crystal  space group  system  method  result
PtCoO2  R-3m  Mo substituting for Co, 1 in 7  PBEsol  density of states within about 0.4 eV of the Fermi level 0.431 states/eV per atom; spin polarisation near the Fermi level 26.98 %; net spin moment of the cell 2.896 μB; largest spin moment on one atom 1.210 μB
LuScNb2Si2  P4mm  -  HSE06  density of states within about 0.4 eV of the Fermi level 0.632 states/eV per atom